Compound	Space group	Case	Theory	Remark	Result
a-Hf2Si2O5N2	-	reaction Hf-O + NH3 → Hf-NH2 + H-O of one molecule with one Hf-O bond, one site picked for a low-lying product, d(Hf–O) = 1.96 Å, ∠Hf–O–Hf = 147°, attacked Hf bound to 6 O, leaving O to 2 Hf	r²SCAN+rVV10	barely checked against measurements; a learned potential made the glass; other bonds change too; probably about 0.2 eV too low, to judge by coupled cluster on molecules; the search is unsure in glasses with a metal; includes the molecule's move from another atom, where it may react more easily; the attacked bond doesn't fully break	activation barrier (from the molecule's lowest state beside the bond) 1.34 eV
rutile GeO2	P42/mnm	Sc on Ge's site	HSE06	less sure for a partly filled d or f shell; the host's gap may be too narrow; not checked against measurements	transition level above valence band (0/-1) 0.24 eV; transition level below conduction band (0/-1) 3.53 eV
Al1 N1	-	complex formed by Ge replacing Al and a N vacancy, charge -3, spin 1/2, about Cs symmetry, nucleus: Ge with 3 Al at 2.34 to 2.37 Å, part of the defect and with the most spin	HSE06	the isotropic part lacks core polarization	principal ⁷³Ge hyperfine value (smallest in size) -354 MHz; principal ⁷³Ge hyperfine value (middle in size) -355 MHz; principal ⁷³Ge hyperfine value (largest in size) -401 MHz
hydroxylated (-111) surface of monoclinic ZrO2 with 4.5 bridging OH groups per nm²	-	Si atom (bonded to 2 H and 2 Cl, and to 2 O of the surface) of intact adsorbed SiH2Cl2, surface coverage 0.75 nm⁻²	PBEsol ΔSCF on r²SCAN+rVV10 geometries	its lab check passed, but had no case like this; at best metastable, as a reacted form is lower; a bond of the surface opens	core-level Si 2p3/2 binding energy (from the vacuum level of the adsorbate-free surface, calibrated to one measured line) 106.11 eV
bare CoSi2(111), ending in a Si-Co-Si trilayer	-	surface Si atom (bonded to 3 Co and 3 Si, and to Cl of the adsorbate; level with the adsorbate-free surface's top heavy atom) beside intact adsorbed WCl5, coverage 0.91 per nm²	PBEsol ΔSCF on r²SCAN+rVV10 geometries	its lab check passed, but had no case like this; may be in another magnetic state; at best metastable, as a reacted form is lower	core-level Si 2p3/2 binding energy (from the Fermi level, calibrated to one measured line) 99.76 eV; core-level Si 2p3/2 binding-energy shift (relative to the substrate's own line) 0.19 eV
diffusion of the pair of substitutional Cl and a vacancy on Al sites in bulk CsCl-type NiAl	-	-	PBEsol	not checked against measurements	migration barrier 1.92 eV
non-crystalline In-Ga oxide of metal composition In:Ga = 2:1	-	O atom (bonded to 2 In and 2 Ga; 3.46 Å from the defect) at an O vacancy (charge +2; the missing O was bonded to 4 In; nearest metals In at 2.3 Å, In at 2.3 Å, In at 2.5 Å, In at 2.7 Å and Ga at 3.8 Å)	r2SCAN	not checked against measurements; a learned potential made the glass; without the cell's charged background, about 0.2 eV higher per unit of positive charge; with the core hole its sign may differ	initial-state O 1s binding-energy shift (relative to its element's mean in the defect-free film) 0.61 eV; initial-state O 1s binding-energy shift (relative to the same atom without the defect) 0.08 eV
isolated In adatom on W(110)	-	-	r²SCAN+rVV10	this method missed its lab check on barriers	hopping diffusion barrier in the easiest direction 0.299 eV
Al(CH3CH(CH2)CH3)(acac) adsorbed on Al/Cu-terminated η2-CuAl(001) (axes b < c < a)	-	acac: acetylacetonate	rev-vdW-DF2	-	longest Al-O bond length within the adsorbate 1.88 Å; longest C-O bond length within the adsorbate 1.50 Å
hydroxylated monoclinic HfO2(-111), with 2.3 terminal OH, 2.3 bridging OH and 2.3 H2O per nm²	-	reaction O-H* + Zr(NMe2)4 → O-Zr(NMe2)3* + HNMe2 (first ligand exchange), 1.31 nm² cell	rev-vdW-DF2//r²SCAN+rVV10	r2SCAN+rVV10 missed its lab check on barriers; a barrierless path may exist; other bonds change too	activation barrier (from the adsorbed state) 0.01 eV; transition-state energy (relative to the separated reactants) -1.12 eV; reverse barrier (from the adsorbed products) 0.21 eV
non-crystalline Ga-Zn oxide of metal composition Ga:Zn = 1:5	-	O atom (bonded to 1 Ga and 2 Zn; 2.68 Å from the defect) at interstitial H (charge -1; as a hydroxyl; nearest metals Zn at 2.4 Å, Zn at 2.4 Å, Zn at 2.5 Å, Ga at 2.6 Å and Zn at 2.8 Å)	HSE06 on r²SCAN geometries	such values missed their lab check; a learned potential made the glass; metals trap two of the electrons, and in HSE06 such forms are almost never as stable as charge +1	quadrupole coupling C_Q of ¹⁷O 4.29 MHz
β-Ga2O3	C2/m	Pb replacing Ga, octahedral Ga site, +1 charge state, free-carrier scattering neglected, directionally averaged	HSE06 (partly with r²SCAN force constants) + T-matrix and Boltzmann transport	the same calculation in r2SCAN missed its lab check on dopants that give free carriers; the defect's scattering is probably a little low	lattice thermal conductivity at 300 K (1e17 defects/cm³) 16.2 W/(m K); lattice thermal conductivity at 300 K (1e18 defects/cm³) 16.2 W/(m K); lattice thermal conductivity at 300 K (1e19 defects/cm³) 15.6 W/(m K); lattice thermal conductivity at 300 K (1e20 defects/cm³) 12.7 W/(m K); lattice thermal conductivity at 300 K (1e21 defects/cm³) 7.14 W/(m K)